Crystal  Symmetry  Method  Result
WMo2Cr  F-43m  r2SCAN  W 5d partial density of states at the Fermi level per eV per W atom 0.26; Mo 4d partial density of states at the Fermi level per eV per Mo atom 0.34; Cr 3d partial density of states at the Fermi level per eV per Cr atom 0.52
Ag2Zn3Al3  C2/m, monoclinic  r2SCAN  Ag 4d partial density of states at the Fermi level per eV per Ag atom 0.058; Zn 3d partial density of states at the Fermi level per eV per Zn atom 0.008; Al 3p partial density of states at the Fermi level per eV per Al atom 0.29
Ba2NiPtO6  Fm-3m, cubic  r2SCAN+U  Ba 5d partial density of states at the Fermi level per eV per Ba atom 0.090; Ni 3d partial density of states at the Fermi level per eV per Ni atom 0.093; Pt 5d partial density of states at the Fermi level per eV per Pt atom 1.12; O 2p partial density of states at the Fermi level per eV per O atom 0.36
MoPt9Cu2  P4/mmm  r2SCAN  Mo 4d partial density of states at the Fermi level per eV per Mo atom 1.43; Pt 5d partial density of states at the Fermi level per eV per Pt atom 0.90; Cu 3d partial density of states at the Fermi level per eV per Cu atom 0.38